| Crystal | Space group | System | Method | Remark | Result |
|---|---|---|---|---|---|
| Ga2AlN3 | C222_1, No. 20 | (110) facet, 12.7-Å-thick slab | DFT (LDA) | doubtful: it includes the strain energy of another functional's geometry | surface energy σ 3.71 J/m2 |
| Sn2S3Se | C2/m | - | HSE06+D3 | - | a 13.88 Å; lattice parameter b 3.690 Å; length of lattice vector c 12.77 Å; D_calc 4.690 g cm⁻³; mean nearest-neighbor separation 2.580 Å; angle between the a and c axes of the conventional cell 116.7 degrees |
| MgPd5Te | P4/mmm, No. 123 | neutral Pd-on-Te antisite defect, 28-atom host supercell | mBEEF | - | density of electronic states g(E) within roughly 0.4 eV on either side of the Fermi level 0.627 states/eV per atom |
| VPd9Sn2 | P4/mmm, No. 123 | In-for-Sn substitution, on 1 of 4 sublattice sites | DFT-r2SCAN | - | substitutional energy -0.11 eV |
| TaNi2Al | Fm-3m | (110) surface, 8.4 Å film | DFT-r2SCAN | - | mean nearest-neighbor separation 2.469 Å; slab thickness between the outermost nuclei 6.393 Å; minimum nearest-neighbour distance 2.459 Å |
| ordered LaRh2Ge1.5Si0.5 | P-4m2, No. 115 | neutral Ge-on-Rh antisite defect (site 1 of 3), 40-atom simulation cell, with respect to the elemental phases | r2SCAN+SOC | doubtful: it includes the strain energy of another functional's geometry | E_f 1.68 eV |
| Zr2PdNiGe4 | Pm, No. 6 | In-for-Ge substitution (next to 3 Ge, 2 Ni, 2 Pd and 2 Zr), on 1 of 16 sublattice sites | r2SCAN+rVV10 | - | density of electronic states g(E) within roughly 0.4 eV on either side of the Fermi level 0.345 states/eV per atom |
| Ag2HgBr4 | I-42m | (101) surface, 5.4 Å film | r2SCAN+SOC | - | E_vac − E_VBM 6.66 eV |
| germanium diiodide (GeI2) | R-3m, No. 166 | two-dimensional structure, 2-layer stack | DFT-HSE06 | - | E_vac − E_VBM 6.23 eV |
| CaCu2In | Pmma, No. 51 | neutral O at an interstitial site, 32-atom host supercell | DFT-r2SCAN | - | largest host-atom relaxation distance 0.254 Å |
| Au12Ge | Im-3, No. 204 | (001) facet, 3.8-Å-thick slab | DFT-HSE06 | doubtful: it includes the strain energy of another functional's geometry | surface energy σ 0.89 J/m2 |
| Nb2CrMn | Fm-3m, No. 225 | (110) facet, 8.6-Å-thick slab | DFT-PBEsol | - | E_vac − E_F 4.62 eV |
| CoAg2Al2 | I4mm, No. 107 | (110) facet, 14.6-Å-thick slab | optB88-vdW | - | total magnetic moment per atom 0.12 μB per atom |
| Ba2AgSbO6 | I4/m | neutral Sb vacancy, 50-atom cell, from the pure elements | DFT (LDA) | doubtful: it includes the strain energy of another functional's geometry | E_f 9.54 eV |
| tetragonal barium molybdate | - | Pb-for-Mo substitution, on 1 of 4 sublattice sites | r2SCAN+rVV10 | doubtful: it includes the strain energy of another functional's geometry | substitutional energy 10.09 eV |
| Fe2Co | P-3m1 | (10-10) surface, 3.4 Å film | DFT-PBEsol | - | total magnetic moment per atom 2.44 μB per atom |
| Fe2Ga3 | P-3m1, No. 164 | (0001) facet, 9.8-Å-thick slab | HSEsol | - | total magnetic moment per atom 1.20 μB per atom |
| dihafnium silicide (Hf2Si) | I4/mcm, No. 140 | Nb-for-Hf substitution, dopant: Nb, 25% | SCAN | - | density of electronic states g(E) within roughly 0.4 eV on either side of the Fermi level 0.432 states/eV per atom |
| CaPt4Ga6 | P-6m2, No. 187 | Ni-for-Pt substitution (10-fold site), on 1 of 12 sublattice sites | r2SCAN+rVV10 | - | density of electronic states g(E) within roughly 0.4 eV on either side of the Fermi level 0.353 states/eV per atom |
| lithium tetraiodogallate (LiGaI4) | I-4, No. 82 | neutral vacancy on the Ga sublattice, 48-atom simulation cell, with respect to the elemental phases | DFT-r2SCAN | - | E_f 3.92 eV |
| Ga4Se3S | Cm | - | rVV10 | - | Voigt–Reuss–Hill shear modulus 18.46 GPa; Hill-averaged Young's modulus 46.46 GPa; formation energy referenced to the R3m phases of GaSe and GaS 5.392 meV per atom; Poisson's ratio (Hill) 0.258 |
| TiVO4 | Pmma, No. 51 | - | DFT-PBEsol | - | heat of formation -2.75 eV/atom |
| Al5P2As3 | C2 | (100) surface, 17.7 Å film | PET-MAD-S 1.6 (machine-learned potential) | - | surface energy σ 1.61 J/m2 |
| AuAlS2 | P2/c | (110) surface, 15.7 Å film | r2SCAN+D4 | - | E_vac − E_VBM 6.42 eV |
| In2Al2BAs2P3 | Cm, No. 8 | - | DFT-HSE06 | - | D_calc 4.224 g cm⁻³; mean nearest-neighbor separation 2.280 Å; a 12.76 Å; lattice parameter b 3.884 Å; length of lattice vector c 9.641 Å; angle between the a and c axes of the conventional cell 117.9 degrees |
| MgY4Zn2Al | R-3m, No. 166 | (10-10) facet, 4.4-Å-thick slab | r2SCAN+D3(BJ)-ATM | - | density of electronic states g(E) within roughly 0.2 eV on either side of the Fermi level 1.080 states/eV per atom |
| ordered Mg0.8Cd0.2Te | R3m, No. 160 | (11-20) facet, 9.1-Å-thick slab | DFT-PBEsol | - | calculated bandgap energy 2.23 eV |
| Sc4PtNi2Au | R-3m | (11-20) surface, 4.6 Å film | DFT-r2SCAN | doubtful | density of electronic states g(E) within roughly 0.2 eV on either side of the Fermi level 0.920 states/eV per atom |
| CoCu2Al4 | Cm | - | DFT-PBEsol | - | V/N 13.2 A^3/atom |
| Sr5Cu3 | Fmmm | Zn substituting for Cu (8-fold site), 1 in 12 | r2SCAN+rVV10 | - | substitutional energy -0.59 eV |
| alpha-technetium trichloride | - | Fe-for-Tc substitution, on 1 of 6 sublattice sites | r2SCAN+D3(BJ) | - | a 10.22 Å; length of lattice vector c 20.16 Å; average distance from the dopant site to its 7 nearest neighbors 2.440 Å; atomic volume change ΔΩ/Ω_0 -1.702 % |
| Fe5Pt2Pd2Ni | P4mm | (110) surface, 5.6 Å film | DFT-r2SCAN | - | E_vac − E_F 4.69 eV |